monoclinic USbS4 [C2/m, No. 12] | r2SCAN+rVV10 | avg. Bader charge (U) 2.15 e | avg. Bader charge (Sb) 1.33 e | avg. Bader charge (S) -0.87 e
C3H7MnNO7 [P212121] | r2SCAN+U+rVV10 | avg. Bader charge (N) -0.64 e | avg. Bader charge (H) 0.35 e | avg. Bader charge (Mn) 1.61 e | avg. Bader charge (C) 1.71 e | avg. Bader charge (O) -1.22 e
rhombohedral Sr4NiO6 [R-3c, No. 167] | r2SCAN+U | avg. Bader charge (Sr) 1.56 e | avg. Bader charge (Ni) 1.43 e | avg. Bader charge (O) -1.28 e
tetragonal Ag2Au4Sb [I4/mmm, No. 139] | r²SCAN | avg. Bader charge (Ag) 0.23 e | avg. Bader charge (Au) -0.28 e | avg. Bader charge (Sb) 0.65 e
orthorhombic UPd2Ga [Pnma, No. 62] | r²SCAN | avg. Bader charge (U) 1.53 e | avg. Bader charge (Pd) -0.83 e | avg. Bader charge (Ga) 0.13 e
orthorhombic Zr4AuN2 [Cmcm, No. 63] | r²SCAN | avg. Bader charge (Zr) 1.53 e | avg. Bader charge (Au) -2.17 e | avg. Bader charge (N) -1.98 e
FrEuBi [P4/nmm] | r2SCAN+rVV10 | avg. Bader charge (Fr) 0.65 e | avg. Bader charge (Eu) 1.19 e | avg. Bader charge (Bi) -1.84 e
monoclinic C13H8ClNO4 [Cc, No. 9] | r2SCAN+rVV10 | avg. Bader charge (C) 0.19 e | avg. Bader charge (H) 0.09 e | avg. Bader charge (O) -0.84 e | avg. Bader charge (N) 0.38 e | avg. Bader charge (Cl) -0.22 e
tetragonal Ag15In4Sn [P4/mmm, No. 123] | r²SCAN | avg. Bader charge (Ag) -0.13 e | avg. Bader charge (In) 0.44 e | avg. Bader charge (Sn) 0.25 e
Rb2LiFeAs2 [Ibam] | r2SCAN+rVV10 | avg. Bader charge (Rb) 0.71 e | avg. Bader charge (Li) 0.86 e | avg. Bader charge (Fe) 0.67 e | avg. Bader charge (As) -1.48 e
tetragonal Zr4TaFe5 [P4/mmm, No. 123] | r²SCAN | avg. Bader charge (Zr) 1.23 e | avg. Bader charge (Ta) 0.78 e | avg. Bader charge (Fe) -1.14 e
monoclinic Pd2Cu2AgAu2 [C2/m, No. 12] | r²SCAN | avg. Bader charge (Pd) -0.10 e | avg. Bader charge (Cu) 0.32 e | avg. Bader charge (Ag) 0.16 e | avg. Bader charge (Au) -0.30 e